Simulation summary

[r2SCAN] Y3As2Bi in P-3m1, #164, (10-10) surface, slab thickness = 10.7 Å: work function = 3.8 eV
[PET-MAD-S 1.6 (machine-learned potential)] Al4Si in I4/m, (001) surface, 14.1 Å film: surface energy per unit area = 0.9 J/m^2
[PBEsol] VTaNbC3 in I4mm, #107: computed energy gap = 0.0 eV
[HISS] MgY2Ag in P4/mmm, (110) surface, 7.8 Å film: computed energy gap = 0.0 eV
[PBEsol] HfTa2Al2 in P4/mbm, #127, (100) surface, slab thickness = 10.7 Å: density of states within about 0.2 eV of the Fermi energy = 0.959 states/eV per atom
[r2SCAN] Sc2ZrZn in P4/mmm, (110) surface, 6.8 Å film: mean NN distance = 2.891 angstrom, slab thickness between the outermost nuclei = 4.479 angstrom, shortest nearest-neighbor distance = 2.846 angstrom
[PBEsol] Ag4In in R-3m, #166, (10-11) surface, slab thickness = 10.3 Å (remark: doubtful): density of states within about 0.2 eV of the Fermi energy = 0.282 states/eV per atom
[PBEsol] In5Ge, (010) film, thickness ≈ 8 Å, Ga substituted for the outermost In (remark: doubtful): density of states within about 0.2 eV of the Fermi energy = 0.415 states/eV per atom